DFT results

Q: What does N12 give for the Ti(Sc) defect in Sc2CoAl8 (P4/mmm) (site fraction 1/8)?
A: The density of states N(E) averaged over approximately E_F ± 0.4 eV is 0.349 states/eV per atom.

Q: What does HSE06 hybrid DFT give for the neutral V(Al) defect (next to 6 Al, 2 Co, 4 Ni and 2 Ru) in Ru3CoNi2Al6 (Amm2) (24-atom host supercell)?
A: The density of states N(E) averaged over approximately E_F ± 0.4 eV is 0.375 states/eV per atom.

Task: estimate the HSE06 hybrid DFT result for L12 TaRh3 (Pm-3m).
Answer: density of states N(E) averaged over approximately E_F ± 0.4 eV 0.388 states/eV per atom

Task: estimate the SCAN result for a neutral Ti-on-Ru antisite (next to 8 Ti) in Ti2Ru3IrAl2 (P4/mmm) (32-atom cell).
Answer: density of states N(E) averaged over approximately E_F ± 0.4 eV 0.438 states/eV per atom

Q: What does DFT-LDA give for the Ag(Co) defect (next to 4 Mn and 8 Ni) in MnFeCo2Ni4 (P4/mmm) (site fraction 1/8)?
A: The density of states N(E) averaged over approximately E_F ± 0.4 eV is 1.122 states/eV per atom, the spin polarization ratio near the Fermi energy is -16.23 %, the total spin magnetic moment of the cell is 43.03 μ_B and the highest spin magnetic moment among all atomic sites is 3.120 μ_B.

Task: estimate the HSE06 hybrid DFT result for the Ca(Sr) defect in Sr3Rh2Zn (R-3c) (site fraction 1/12).
Answer: density of states N(E) averaged over approximately E_F ± 0.4 eV 0.347 states/eV per atom

Task: estimate the WC result for Ba5Al5Sn (P-6m2) (remark: doubtful).
Answer: density of states N(E) averaged over approximately E_F ± 0.4 eV 0.447 states/eV per atom

Task: estimate the HSE06 hybrid DFT result for the neutral V(Bi) defect in Ca2BiO4 (Fd-3m) (56-atom host supercell).
Answer: density of states N(E) averaged over approximately E_F ± 0.4 eV 0.177 states/eV per atom

Task: estimate the GGA-PBEsol result for CaAgCu4 (I-4m2).
Answer: density of states N(E) averaged over approximately E_F ± 0.4 eV 0.427 states/eV per atom, G_Hill 36.00 GPa, aggregate Young's modulus Y (VRH) 96.93 GPa, elastic stiffness constant C11 154.7 GPa, elastic stiffness constant C12 79.69 GPa and elastic stiffness constant C13 82.66 GPa

Task: estimate the GGA-PBEsol result for Hf substituting for Sc (site 2 of 3) in Sc8C5 (C2/m) (1 in 16).
Answer: density of states N(E) averaged over approximately E_F ± 0.4 eV 0.665 states/eV per atom

Task: estimate the GGA-PBEsol result for the neutral Ge(i) defect in Y2Ni4SnGe3 (P-4m2) (30-atom host supercell).
Answer: density of states N(E) averaged over approximately E_F ± 0.4 eV 0.533 states/eV per atom

Q: What does GGA-PBEsol give for Co substituting for Mn (next to 4 Mn and 4 Si) in Mn3Si (Fm-3m) (1 in 24) (remark: doubtful)?
A: The density of states N(E) averaged over approximately E_F ± 0.4 eV is 0.901 states/eV per atom, the spin polarization ratio near the Fermi energy is 65.33 %, the total spin magnetic moment of the cell is 10.48 μ_B and the highest spin magnetic moment among all atomic sites is 2.245 μ_B.

Task: estimate the GGA-PBEsol result for a neutral H interstitial in MgTa3B8 (P6/mmm) (48-atom cell).
Answer: density of states N(E) averaged over approximately E_F ± 0.4 eV 0.213 states/eV per atom

Task: estimate the HSE06 hybrid DFT result for the neutral V(Sc) defect (14-fold site) in Sc3RuAg2 (P4/mmm) (24-atom host supercell).
Answer: density of states N(E) averaged over approximately E_F ± 0.4 eV 0.466 states/eV per atom

Q: What does GGA-PBEsol give for the Fe(Ru) defect in RuIr2Cu2Al4 (C2) (site fraction 1/4)?
A: The density of states N(E) averaged over approximately E_F ± 0.4 eV is 0.622 states/eV per atom, the spin polarization ratio near the Fermi energy is -0.49 %, the total spin magnetic moment of the cell is 3.084 μ_B and the highest spin magnetic moment among all atomic sites is 1.827 μ_B.

Task: estimate the rev-vdW-DF2 result for the Ca(Mg) defect in MgNiP (P4/nmm) (site fraction 1/16).
Answer: density of states N(E) averaged over approximately E_F ± 0.4 eV 0.554 states/eV per atom